formula & space group & theory & modulus of rigidity [GPa] & E-modulus [GPa] \\
\hline
Rb3ZnSbSe & R3m & r²SCAN & 3 & 8 \\